compound  symmetry  functional  bulk modulus [GPa]
yttrium gallium sulfide (Y5GaS4)  I4/m, no. 87  r2SCAN  86